{"compound": "amorphous indium gallium zinc oxide (In:Ga:Zn = 3:2:1 in atomic ratio) with interstitial hydrogen", "system": "charge -1, with H bonded to Ga at 1.69 Å, In at 2.10 Å, In at 2.13 Å, and 2.34 Å from the nearest O", "method": "r²SCAN", "remark": "a learned potential made the glass; this method's wavenumbers just missed their lab check", "highest harmonic wavenumber of H [cm-1]": 1541, "Bader charge of H [e]": -0.50}
{"compound": "Hf0.5Zr0.5O2 in the antipolar Pbca phase with Ge substituting on 3.12% of cation sites and uncompensated V_O on 3.12% of O sites", "system": "stress-free, one quasi-random Zr16Hf15GeO62 cell", "method": "r²SCAN", "remark": "not checked against measurements", "shortest edge of the pseudocubic cell [Å]": 5.017, "middle edge of the pseudocubic cell [Å]": 5.091, "longest edge of the pseudocubic cell [Å]": 5.255}
{"compound": "the gas-phase reaction Hf(N(CH3)2)4 → Hf(N(CH3)2)3(CH3N) + CH3", "method": "ωB97M(2)//PBE0-D3(BJ)", "remark": "not checked against measurements", "reaction enthalpy at 298 K [kJ/mol]": 354.6}
{"compound": "wurtzite BeO", "space_group": "P6_3mc", "system": "Ge_{Be}, charge +2, no free-carrier scattering, 1e20 defects/cm³", "method": "PBEsol (partly with r²SCAN force constants) + T-matrix and Boltzmann transport", "remark": "the same calculation in r2SCAN missed its lab check on dopants that give free carriers; the defect's scattering is probably a little low", "mean phonon-defect scattering rate (3 THz) [ns⁻¹]": 6.8, "mean phonon-defect scattering rate (4 THz) [ns⁻¹]": 56, "mean phonon-defect scattering rate (6 THz) [ns⁻¹]": 300, "mean phonon-defect scattering rate (8 THz) [ns⁻¹]": 92, "mean phonon-defect scattering rate (12 THz) [ns⁻¹]": 91, "mean phonon-defect scattering rate (16 THz) [ns⁻¹]": 160}
{"compound": "amorphous InGaZnO4 of low density (5.53 g/cm³)", "system": "O atom (neighbours Zn at 2.01 Å (which has 5 O), Zn at 2.05 Å (4 O), In at 2.16 Å (5 O), In at 2.16 Å (4 O); 3.52 Å from the defect) at an O vacancy (charge +1; the missing O was bonded to 3 In and 1 Zn; nearest metals In at 1.9 Å, Zn at 2.2 Å, In at 2.5 Å, In at 2.8 Å and In at 2.9 Å)", "method": "r²SCAN", "remark": "not checked against measurements; a learned potential made the glass; this form is never the stable one in HSE06", "isotropic ¹⁷O hyperfine coupling [MHz]": -84.0, "principal ¹⁷O hyperfine value (smallest in size) [MHz]": -71.0, "principal ¹⁷O hyperfine value (middle in size) [MHz]": -71.0, "principal ¹⁷O hyperfine value (largest in size) [MHz]": -109}
{"compound": "Ta(CH3C(CH2)(CH3)N)(N(CH3)2)3 adsorbed on Al-terminated Al3Ta(110)", "method": "rev-vdW-DF2", "remark": "this method missed its lab check; some starts fell apart, so it may be short-lived", "formation energy (against Ta(s), CH4(g), NH3(g) and H2(g)) [eV]": 5.29}
{"compound": "the reaction BHCl* → BCl* + H* on Cu(111)", "method": "harmonic transition-state theory on RPBE//rev-vdW-DF2", "log10 of the forward rate constant in s⁻¹ (200 °C)": 10.0, "log10 of the forward rate constant in s⁻¹ (300 °C)": 10.6, "log10 of the forward rate constant in s⁻¹ (400 °C)": 10.9, "log10 of the backward rate constant in s⁻¹ (300 °C, per site at unit coverages)": 9.8}
{"compound": "bond scission of adsorbed CH3CH2CHC that gives CH3CHCHC* and H* on tungsten (110)", "method": "optB88-vdW//rev-vdW-DF2", "remark": "not checked against measurements", "reaction energy (each species adsorbed separately) [eV]": -0.46}
{"compound": "clean (001) surface of silicon with 2×1 periodicity", "system": "reaction C2H2(g) → C2H2* (addition to dangling bonds; one C atom bonds to each site) at neighbouring atoms of two dimers in one row (bare Ge and bare Ge), 2.36 nm² cell", "method": "transition-state theory on rev-vdW-DF2//r²SCAN+rVV10", "remark": "r2SCAN+rVV10 missed its lab check on barriers; a state with two lone dangling bonds may have a lower, spin-polarized form", "log10 of the rate of crossing the barrier in s⁻¹ (from the gas at 1 Torr, per free site, 400 °C)": 4.3, "log10 of the rate of crossing the barrier in s⁻¹ (from the gas at 1 Torr, per free site, 600 °C)": 3.9, "log10 of the rate of crossing the barrier in s⁻¹ (from the gas at 1 Torr, per free site, 800 °C)": 3.7, "log10 of the rate of crossing the barrier in s⁻¹ (from the gas at 1 Torr, per free site, 1000 °C)": 3.6, "log10 of the rate constant of crossing the barrier in s⁻¹ (from the adsorbed state, 400 °C)": 10.6, "log10 of the rate constant of crossing the barrier in s⁻¹ (from the adsorbed state, 600 °C)": 10.9}
{"compound": "gas-phase dissociative ionization e⁻ + SnCl(NMe2) → SnCl + NMe2⁺ + 2 e⁻", "method": "B2GP-PLYP-D3(BJ)//ωB97X-D3(BJ)", "remark": "not checked against measurements; a ground state's spin is unsure; the ion is taken intact, though it has a lower isomer", "thermochemical threshold energy at 0 K [eV]": 11.68}
{"compound": "fluorinated MgO(111), with 13.1 bridging F per nm², after replacing 4.4 O per nm² by 2 F each", "system": "removal of one surface atom as MgF2(g), 0.92 nm² cell", "method": "r²SCAN+rVV10", "remark": "not checked against measurements; a rebuilt layer, which a real surface needn't reach; an upper bound", "removal energy (at the easiest site found, with any ligands taken from the surface) [eV]": 4.76}
{"compound": "reaction Ru(C2H5)Cp(CO)2* + O* → Ru(cyclo[CCHCHCHCH])(C2H5)(CO)2* + OH* on Ru(0001) precovered with 5.0 O per nm²", "system": "1.59 nm² cell", "method": "harmonic transition-state theory on r²SCAN+rVV10//rev-vdW-DF2", "remark": "the same calculation in rev-vdW-DF2 missed its lab check on clean surfaces' barriers; may be too fast, as any rise to the separated fragments isn't counted", "log10 of the forward rate constant in s⁻¹ (200 °C, per site at unit coverages)": 3.7, "log10 of the forward rate constant in s⁻¹ (300 °C, per site at unit coverages)": 5.2, "log10 of the forward rate constant in s⁻¹ (400 °C, per site at unit coverages)": 6.3}
{"compound": "AlN (wurtzite), Ca content 12.5% and Zr content 12.5% of cation sites", "system": "stress-free, one quasi-random Al36Ca6Zr6N48 cell", "method": "r²SCAN+rVV10", "remark": "not checked against measurements", "lattice constant a [Å]": 3.263, "lattice constant c [Å]": 5.077}
{"compound": "Ir(CH2CHCH2)* dissociation to Ir* + CH2CHCH2* over Al/Ir-terminated IrAl(110)", "method": "RPBE//rev-vdW-DF2", "remark": "DFT didn't follow the whole path", "activation barrier from the adsorbed reactant [eV]": 1.87}
{"compound": "amorphous In-Ga-Zn-O (In:Ga:Zn = 5:1:6)", "system": "Zn atom (bonded to 4 O; 2.91 Å from the defect) at interstitial H (charge -1; as a hydroxyl; nearest metals Zn at 2.3 Å, In at 2.6 Å, In at 2.8 Å, Zn at 2.9 Å and In at 2.9 Å)", "method": "r²SCAN", "remark": "such values missed their lab check; a learned potential made the glass; it may ionize in a larger cell; metals trap two of the electrons, and in HSE06 such forms are almost never as stable as charge +1", "quadrupole coupling C_Q of ⁶⁷Zn [MHz]": 18.0, "field-gradient asymmetry η": 0.41}
{"compound": "chlorinated rutile TiO2(110), with 2.6 terminal Cl and 2.6 bridging Cl per nm²", "system": "etch step *TiCl2 + *O + HF(g) + H2O(g) → *TiCl2-F + *O-H + H2O(g) (HF splitting its H-F bond over TiCl2 and O, with H2O as the proton's relay), at a site where one Ti atom starts bonded to O at 1.83, O at 1.84, O at 1.96, O at 2.01, Cl at 2.47, Cl at 2.50 Å, 1.15 nm² cell", "method": "RPBE//r²SCAN+rVV10", "remark": "not checked against measurements; includes the strain of a crowded layer; other bonds change too; sensitive to the slab's thickness; the product isn't quite the equation's", "reaction energy (from the separated reactants to the separated products) [eV]": 0.23, "reaction energy (from the separated reactants to the adsorbed products, before desorption) [eV]": -0.13, "desorption energy of the gaseous product [eV]": 0.36}